Computed values

Q: What does r²SCAN give for the Ti<sub>6</sub>CSe<sub>2</sub> (100) surface [C2/m]?
A: The surface energy σ is 1.2 J m⁻².

Q: What does r²SCAN give for the NbInS<sub>2</sub> (0001) surface [P-6m2]?
A: The workfunction is 3.7 eV.

Task: estimate the r²SCAN result for Ti<sub>5</sub>N<sub>4</sub> [C2/m].
Answer: heat of formation -1.8 eV per atom

Q: What does r²SCAN give for the (112) surface of BaAu4Al4 [I4/m]?
A: The surface energy σ is 1.0 J m⁻².

Task: estimate the DD-RSH-CAM with spin-orbit coupling result for SbSe<sub>2</sub> [C2/m].
Answer: computed electronic band gap 1.2 eV

Task: estimate the r²SCAN result for the L12 yttrium trialuminide (221) surface.
Answer: workfunction 3.8 eV

Q: What does r²SCAN give for Na3Ta12O31 [Pm]?
A: The average volume per atom is 13 A^3/atom.

Task: estimate the Boltzmann equation in r²SCAN, with Al's mass set to 69.7 result for AlGa<sub>2</sub>N<sub>3</sub> [Cmc2<sub>1</sub>] (temperature: 300, grain: 20, mass of: Al, mass: 69.7).
Answer: orientation-averaged phonon thermal conductivity at 300 K from the Boltzmann transport equation using r²SCAN and a modified mass for one element 199.96 W/(m·K), lattice thermal conductivity along the most conductive direction at 300 K (BTE, r2SCAN, atomic mass of one element changed) 210.16 W/(m·K), κ<sub>lat</sub> along the lowest-conductivity axis (T = 300 K, BTE, r²SCAN, mass of one atomic species changed) 185.06 W/(m·K), ratio of maximum to minimum directional lattice thermal conductivity at 300 K from the Boltzmann transport equation with r2SCAN and an altered atomic mass for one element 1.14, mean phonon thermal conductivity of the isotopically pure crystal at 300 K from the Boltzmann transport equation in r2SCAN, with the mass of one element altered 239.13 W/(m·K) and average phonon linewidth-to-frequency ratio at 300 K from the r2SCAN Boltzmann transport equation with the mass of one element modified 0.21 %

Q: What does r²SCAN+rVV10 give for InCd<sub>2</sub>AgS<sub>4</sub> [Cm]?
A: The maximum acousto-optic figure of merit M<sub>2</sub> for longitudinal waves is 11.54 10⁻¹⁵ s³/kg, the max. Brillouin FOM (n⁷p²/ρv) is 202 10⁻⁹ m² s/kg, the pressure derivative of the average refractive index (dn/dP) is -1.76 10⁻³ per GPa and the maximum stress-optic coefficient is 47.19 per TPa.

Task: estimate the HSE06 result for kesterite SnZnAg<sub>2</sub>Te<sub>4</sub>.
Answer: computed electronic band gap 0.8 eV

Q: What does HSE06 give for TiSi<sub>2</sub>O<sub>6</sub> [C2/c]?
A: The computed E<sub>g</sub>^dir is 5.35 eV, the density is 3.17 g/cm3 and the formation energy ΔE<sub>cp</sub> relative to the most competing phases is 39 meV per atom.

Task: estimate the r²SCAN result for Mg2B [R-3m].
Answer: computed electronic band gap 0.0 eV

Q: What does Boltzmann equation in PBEsol give for Al<sub>5</sub>Sc<sub>3</sub>O<sub>12</sub> [Ia-3d] (temperature: 300, grain: 20)?
A: The mean frequency-normalised phonon broadening at 300 K from Boltzmann transport with the PBEsol functional is 3.03 %.

Task: estimate the r²SCAN+rVV10 result for Cd<sub>4</sub>Pt<sub>2</sub>Sr [P4<sub>2</sub>/mnm].
Answer: bulk modulus K 86 GPa

Task: estimate the HSE06 result for La3In2Ga3O12 [Ia-3d].
Answer: total magnetic moment per atom 0.0 Bohr magnetons per atom

Q: What does Boltzmann equation in the hybrid HSE06 give for copper(II) chromite [I4<sub>1</sub>/amd]?
A: The mode-averaged phonon linewidth normalized by frequency at 300 K with the HSE06 hybrid functional is 2.2 %.